SnZrVWS8 in P-1
functional: HSE
density of electronic states g(E) within roughly 0.4 eV on either side of the Fermi level: 0.310 states/eV per atom
G_Hill: 30.16 GPa
E_VRH: 72.71 GPa
Poisson's ratio (Hill): 0.206
longitudinal wave velocity of the polycrystalline aggregate: 4.251 km s⁻¹
polycrystalline transverse sound velocity: 2.588 km s⁻¹